Simulation summary

With r2SCAN meta-GGA, we obtain for the (1 1 1) Cu3Au-type TiIr₃ surface (top layer TiIr₃, then TiIr₃) a shift of the outer Ir atoms toward the vacuum, relative to the slab midplane of -0.06 Å and a shift of the outer Ti atoms toward the vacuum, relative to the slab midplane of -0.10 Å.
Calculations on the (100) surface of MgNiO2 (I41/amd) (ending in MgNiO2 over MgNiO2) with r2SCAN+U yield a shift of the outer Mg atoms toward the vacuum, relative to the slab midplane of -0.04 Å, a shift of the outer Ni atoms toward the vacuum, relative to the slab midplane of -0.03 Å and a shift of the outer O atoms toward the vacuum, relative to the slab midplane of 0.01 Å.
With r2SCAN meta-GGA, we obtain for the (101̄0) hexagonal MnAs surface (top layer As, then 2 Mn) a shift of the outer As atoms toward the vacuum, relative to the slab midplane of -0.04 Å.
Calculations on the (1 0 1) intermetallic Zr₈Pd₃Zn surface (P4/mmm) (top layer a half-occupied layer of Zn, then Zr) with r2SCAN meta-GGA yield a shift of the outer Zn atoms toward the vacuum, relative to the slab midplane of -0.31 Å.
Calculations on the (001) surface of Cs3(HSeO4)(SeO4) (P21/m) (ending in O over Cs) with r2SCAN meta-GGA yield a shift of the outer O atoms toward the vacuum, relative to the slab midplane of 0.06 Å.
Calculations on the (13-3) surface of LiGaBr4 (P21/c) (ending in 0.5 Br (out of LiGaBr4) over half a plane of LiGaBr4, LiGaBr3.5 (out of LiGaBr4) and LiGaBr4) with r2SCAN+rVV10 yield a shift of the outer Br atoms toward the vacuum, relative to the slab midplane of -0.15 Å.
Calculations on the (1 1 0) ζ-FeZn₁₃ surface (top layer Zn, then 2 Zn) with r2SCAN meta-GGA yield a shift of the outer Zn atoms toward the vacuum, relative to the slab midplane of 0.05 Å.
With r2SCAN+U, we obtain for the (1 0 1) facet of silver cobalt platinum oxide AgCoPtO₄ (Imma) (top layer a half-occupied layer of Co, then Ag) a shift of the outer Co atoms toward the vacuum, relative to the slab midplane of -0.22 Å.
With r2SCAN+U, we obtain for the (1 1 0) facet of magnesium aluminum chromium oxide MgAlCrO₄ (Imma) (top layer a half-occupied layer of Mg, then AlCrO₄) a shift of the outer Mg atoms toward the vacuum, relative to the slab midplane of -0.76 Å.
With r2SCAN meta-GGA, we obtain for the (1 3 0) facet of zinc titanium nitride ZnTi₆N₄ (Cmcm) (top layer a half-occupied layer of Zn, then 3 Ti) a shift of the outer Zn atoms toward the vacuum, relative to the slab midplane of 0.14 Å.
With r2SCAN meta-GGA, we obtain for the (0 0 1) facet of iron aluminum silicide Fe₃Al₂Si₄ (Cmcm) (top layer a half-occupied layer of FeSi₂, then Fe) a shift of the outer Fe atoms toward the vacuum, relative to the slab midplane of -0.18 Å and a shift of the outer Si atoms toward the vacuum, relative to the slab midplane of -0.26 Å.
With r2SCAN meta-GGA, we obtain for the (11-22) surface of Al2(SeO3)3 (P63/m) (ending in O (out of SeO) over 2 O (out of 3 O), SeO, 2 Al (out of Al2SeO), SeO (out of Al2SeO), O (out of 3 O), Se (out of SeO) and 3 O) a shift of the outer O atoms toward the vacuum, relative to the slab midplane of 0.32 Å.
With r2SCAN meta-GGA, we obtain for the (0 1 0) facet of barium iron nickel nitride Ba₂FeNi₂N₂ (Cmce) (top layer Ba, then NiN) a shift of the outer Ba atoms toward the vacuum, relative to the slab midplane of -0.22 Å.
Calculations on the (1 0 0) KNaPrNbO₅ surface (P4/nmm) (top layer 2 O, then KNaPrNbO) with r2SCAN meta-GGA yield a shift of the outer O atoms toward the vacuum, relative to the slab midplane of -0.09 Å.
Calculations on the (0 0 1) facet of lead selenide PbSe (Cmcm) (top layer a half-occupied layer of PbSe, then PbSe) with r2SCAN+rVV10 yield a shift of the outer Se atoms toward the vacuum, relative to the slab midplane of -0.07 Å and a shift of the outer Pb atoms toward the vacuum, relative to the slab midplane of -0.28 Å.
Calculations on the (1 0 0) Cs₂Ca₃(SO₄)₄ surface (P2₁/c) (top layer O, then SO₂) with r2SCAN meta-GGA yield a shift of the outer O atoms toward the vacuum, relative to the slab midplane of -0.15 Å.